1. ZnInGaSeS₃ (P1): DFT-HSE06 calculated direct band gap 2.75 eV, calculated Eg (with SOC) 2.71 eV
2. Hg₃ZrS₂Cl₆ (P3̄m1): r2SCAN+rVV10 calculated direct band gap 3.31 eV, calculated Eg (with SOC) 3.12 eV
3. vanadium(III) phosphate (Cc): DFT-HSE06 calculated direct band gap 3.61 eV
4. CmAsO3 (P21/m): DFT-HSE06 calculated direct band gap 3.96 eV, calculated Eg (with SOC) 3.87 eV